Simulation summary

Formula, Space group, System, Theory, Remark, Result
LiB20N20, #2, -, r2SCAN+D4, the magnetic order is undecided, total magnetic moment per atom 0.0 Bohr magnetons per atom
Ag2PbO2, #15, (110) face, r2SCAN, -, surface energy per unit area 0.6 J/m2
Ca3Sc4O9, #12, -, HSE06, -, theoretical Eg 4.6 eV
Ta3Re3N, Fd-3m, (100) surface, r2SCAN, -, surface energy per unit area 3.0 J/m2
Ti13Rh4Pt15N6, #221, -, r2SCAN, the magnetic order is undecided, max. atomic moment 0.08 μ_B; net magnetization 0.02 T; Fermi-level spin polarization magnitude 14 %
LiTlF4, #186, -, r2SCAN, -, enthalpy of formation -2.3 eV atom⁻¹
Bi14Mg3Ni5As2O48, Cmmm, -, r2SCAN+U, -, bulk modulus B0 155 GPa
LiScCo2Sn2, #164, -, r2SCAN, -, average volume per atom 17 Å^3/atom
Cd3InSbTe3, #160, "neutral Cd vacancy, μ_Cd at the Cd-rich limit", r2SCAN+rVV10, -, E_f 2.1 eV
Ti2Cu12O, #147, -, r2SCAN, -, theoretical density 8.33 g/cm^3; energy relative to competing phases 63 meV/atom; E_coh 4.27 eV atom⁻¹; total density of states (TDOS) at EF 0.45 per eV per atom
RbPt2IrSe6, P-31m, -, r2SCAN+rVV10, -, theoretical density 6.62 g/cm^3; energy relative to competing phases 0 meV/atom; E_coh 4.28 eV atom⁻¹
NaCo4As12, #204, -, r2SCAN, -, max. atomic moment 0.25 μ_B; net magnetization 0.04 T; Fermi-level spin polarization magnitude 69 %; ferromagnetic stabilization energy relative to the lowest competing magnetic order 5.1 meV per magnetic atom